DFT results

We ran RPBE//rev-vdW-DF2 on the reaction Rh(cyclo[CCH2CH2CHCHCH2CH2CH])* → Rh* + cyclo[CCH2CH2CHCHCH2CH2CH]* on Rh(211) precovered with 15.0 O per nm² (1.07 nm² cell) (remark: this method puts whole depositions too far uphill; the surface itself rearranges; the layer rearranges into a higher form than its reference, and a lower one may exist; the search may have missed a lower arrangement of the layer) and found that its reaction energy for separately adsorbed reactants and products is 0.42 eV.